First-principles data

1. cubic ScNi₂(100)/monoclinic HgCdO₂(111̄) interface: r2SCAN+rVV10 (remark: this method failed a lab check: work of separation) work of separation 4.05 J/m²
2. cubic InP(111)A/cubic AlSb(111)B interface, lattice match 3: r2SCAN+rVV10 work of separation 2.13 J/m², shortest distance across 2.47 Å, interface dipole -0.35 eV
3. Ca3Au on Ge(001): r2SCAN interface energy -0.51 J/m²
4. film of crystalline Hf₃MoN₄ on amorphous ZrO₂, with 4.5 O/nm² at the interface: r2SCAN (remark: a learned potential made the glass; this method failed its lab check) effective work function 4.185 eV
5. monoclinic As₂Te₃(100)/hexagonal MoSe₂(0001) heterojunction: r2SCAN+rVV10 with HSE06 band edges valence offset (film less substrate) 0.48 eV, conduction offset (film less substrate) -0.25 eV
6. cubic Rh(110)/cubic BAs(110): r2SCAN+rVV10 with HSE06 band edges (remark: this method failed a lab check: a barrier's change between two metals on one substrate) electron barrier 1.46 eV, hole barrier 0.30 eV
7. cubic Cs₂TeBr₆(111)/cubic Ge(111) heterojunction: r2SCAN+rVV10 with HSE06 band edges valence offset (film less substrate) -1.62 eV, conduction offset (film less substrate) 0.15 eV
8. hexagonal Ti(0001)/6H SiC(101̄0) interface: r2SCAN+rVV10 shortest distance across 2.24 Å